Computed values

PBEsol predicts that W replacing Nb (site 5 of 7) in HfNb7C6Si2 [P3m1, No. 156] (doped with 3.57% tungsten) (remark: doubtful: a reported test of magnetic order or of stability may not show what is said of it) has an average DOS within approximately ±0.4 eV of the Fermi level of 0.380 states/eV per atom. optPBE-vdW gives a neutral Sb monovacancy in Ga4NP2Sb [Pmm2, No. 25] (calculated in a cell of 32 atoms) an average DOS within approximately ±0.4 eV of the Fermi level of 0.152 states/eV per atom. HISS predicts that Ti3GaC [Cmmm] has an average DOS within approximately ±0.4 eV of the Fermi level of 0.424 states/eV per atom. PBEsol gives TiRh6Au2 [Immm, No. 71] an average DOS within approximately ±0.4 eV of the Fermi level of 1.127 states/eV per atom and a ΔE_mix vs. I4/mmm TiRh8 and I4/mmm TiAu8 of 24.57 meV/atom. optPBE-vdW gives Fe replacing Mn in CrMnAs [P4/nmm, No. 129] (1 of 8 replaced) an average DOS within approximately ±0.4 eV of the Fermi level of 0.945 states/eV per atom, a total spin magnetic moment of the cell of 0.070 μ_B and a max. atomic spin moment m_s of 2.679 μ_B. r²SCAN+SOC gives NbPd6Sb [P4/mmm, No. 123] an average DOS within approximately ±0.4 eV of the Fermi level of 0.569 states/eV per atom. optB88-vdW predicts that Ir replacing Ti in hexagonal TiB2 (1 of 8 replaced) has an average DOS within approximately ±0.4 eV of the Fermi level of 0.246 states/eV per atom. LDA gives Bi replacing Co in TiCoSi [P-62m, No. 189] (1 of 9 replaced) an average DOS within approximately ±0.4 eV of the Fermi level of 0.737 states/eV per atom. PBEsol predicts that Co3AgCu3 [Cm] has an average DOS within approximately ±0.4 eV of the Fermi level of 0.704 states/eV per atom, a spin polarisation near the Fermi level of -52.63 % and a max. atomic spin moment m_s of 1.710 μ_B. AM05 gives YGeS [I4/mmm] an average DOS within approximately ±0.4 eV of the Fermi level of 0.374 states/eV per atom. r2SCAN gives a neutral Ar interstitial in La3Te4 [I-43d] (28-atom cell) an average DOS within approximately ±0.4 eV of the Fermi level of 0.653 states/eV per atom. SCAN+rVV10 gives a neutral Pt vacancy in ZrPtPd2 [P4/mmm] (32-atom cell) (remark: doubtful: the average over energy may be far from the value at the Fermi level itself, and can even change the other way) an average DOS within approximately ±0.4 eV of the Fermi level of 0.397 states/eV per atom.